Simulation summary

DFT-PBEsol predicts that TiNb2Mo4Al [R-3m] has a B_0 of 207 GPa.
DFT-PBEsol predicts that chalcopyrite zinc germanium arsenide [I4̄2d] has a B_0 of 68 GPa.
PET-OMat-S+D3(BJ) (machine-learned potential) gives Li₂Se₂SiTe [Cmc2₁] a B_0 of 32 GPa.
PET-OMat-S (machine-learned potential) gives AsC₂PTiV₃ [Cm] a B_0 of 193 GPa.
DFT-PBEsol gives BaPtSn₃ [Fmm2] a B_0 of 70 GPa.
N12 gives Hg₂SSe₂Zn [Cmc2₁] a B_0 of 54 GPa.
DFT-r2SCAN gives Al₂S₂Te [I4₁md] a B_0 of 32 GPa.
PET-OMat-S (machine-learned potential) gives monoclinic tricobalt tetraselenide a B_0 of 90 GPa.
DFT-PBEsol gives ordered Ta₁.₅Nb₀.₅Mn [P4/mmm] a B_0 of 231 GPa.
PET-OMat-S (machine-learned potential) predicts that IrSiY₂ [Amm2] has a B_0 of 93 GPa.
DFT-PBEsol gives Pb₆STe₅ [P3̄m1] a B_0 of 47 GPa.
PET-OMat-S (machine-learned potential) predicts that PSiTa [P4/nmm] has a B_0 of 175 GPa.
PET-OMAD-S (machine-learned potential) predicts that BaPdAlSi2 [I-4m2] has a B_0 of 80 GPa.
SevenNet-l3i5 (machine-learned potential) predicts that Sb4As2Se2S [C2/m] (remark: doubtful: it relaxed to a cell whose proportions differ from the given one's by over 8%) has a B_0 of 18 GPa.
Stillinger-Weber (force field) predicts that Hg2Zn3Se5 [Imm2] has a B_0 of 59 GPa.
DFT-PBEsol gives ordered YAs₀.₂Sb₀.₈ [I4/mmm] a B_0 of 68 GPa.